{"formula": "Y₂Zn₆Th₂O₆S₇", "sg": "P4̄m2, no. 115", "case": "neutral O vacancy", "xc": "r2SCAN meta-GGA", "vacancy-induced Δμ_tot [Bohr magnetons]": 0.00}
{"formula": "K₃Cu₃W₂S₇", "sg": "P2₁, no. 4", "case": "temperature: 300, doping: 20", "xc": "a constant relaxation time in r2SCAN with spin-orbit coupling", "thermopower at 300 K for electron doping of 10²⁰ cm⁻³ within the constant scattering time approximation [μV/K]": -136, "Seebeck coefficient at 300 K and a hole concentration of 10²⁰ cm⁻³ in the constant relaxation time approximation [μV/K]": 184}
{"formula": "Lu₅Si₃C", "sg": "P6₃/mcm, no. 193", "xc": "r2SCAN meta-GGA", "total magnetic moment per atom [μ_B/atom]": 0.0}
{"formula": "Cr₃B₂", "sg": "P4/mbm, no. 127", "case": "(211) surface plane", "xc": "r2SCAN meta-GGA", "surface energy γ [J/m^2]": 3.0}
{"formula": "Cd6(SH)S5Cl", "sg": "P21/m", "xc": "HSE06+D3", "total magnetic moment per atom [μ_B/atom]": 0.0}
{"formula": "Ni₁₂Rh₂O₁₅", "sg": "C2/m, no. 12", "xc": "r2SCAN+U", "bulk modulus [GPa]": 201}
{"formula": "SrZr₄N₆", "sg": "P2/m, no. 10", "xc": "r2SCANh", "calculated energy gap [eV]": 2.2}
{"formula": "KNaSr₄Ti₄Ta₂N₁₂", "sg": "P4/nmm, no. 129", "xc": "r2SCAN meta-GGA", "equilibrium morphology flatness": 5.51, "weighted surface energy of the Wulff shape [J/m^2]": 0.49, "energy of formation for a particle 5 nanometres in size [eV atom⁻¹]": -1.314, "sphericity (Wulff construction)": 0.58}